First-principles data

| formula | symmetry | functional | result |
|---|---|---|---|
| La2Ni2GeSi | P4mm, no. 99 | LDA | density of electronic states g(E) within roughly 0.4 eV on either side of the Fermi level 0.820 states/eV per atom |
| Pb3CdS4 | Imm2 | GGA-PBEsol | electron effective mass m* 0.18 m_e |